Computed values

[HSE06 on r²SCAN geometries] indium zinc oxide (amorphous, 2 In per 1 Zn), In atom (bonded to 5 O at 2.11 to 2.16 Å), defect-free, melt-quenched sample 5 (remark: such values missed their lab check, which had only other elements; a learned potential made the glass): ¹¹⁵In NMR quadrupolar coupling parameter C_Q = -190 MHz
[r²SCAN] amorphous mixed oxide of indium, gallium and zinc in the atomic proportions 3:2:1, In atom (bonded to 6 O; to 5 O without the defect; 2.52 Å from the defect) at interstitial H (charge +1; as a hydroxyl; nearest metals In at 2.5 Å, Zn at 2.5 Å, Zn at 2.8 Å, In at 2.9 Å and In at 3.0 Å) (remark: such values missed their lab check, which had only other elements; a learned potential made the glass): ¹¹⁵In NMR quadrupolar coupling parameter C_Q = 176 MHz, electric field gradient asymmetry parameter = 0.88
[HSE06 on r²SCAN geometries] amorphous mixed oxide of indium, gallium and zinc in the atomic proportions 5:1:3, In atom (bonded to 6 O; 3.95 Å from the defect) at an O vacancy holding one H (charge +1; as H on metal; the missing O was bonded to 2 In and 2 Zn; nearest metals Zn at 1.8 Å, In at 2.2 Å, In at 2.2 Å, Zn at 2.9 Å and Zn at 3.5 Å) (remark: such values missed their lab check, which had only other elements; a learned potential made the glass): ¹¹⁵In NMR quadrupolar coupling parameter C_Q = -145 MHz
[r²SCAN] amorphous In-Ga oxide (In:Ga = 1:1), In atom (bonded to 5 O at 2.00 to 2.34 Å), defect-free, quenched sample 6 (remark: such values missed their lab check, which had only other elements; a learned potential made the glass): ¹¹⁵In NMR quadrupolar coupling parameter C_Q = -303 MHz, electric field gradient asymmetry parameter = 0.67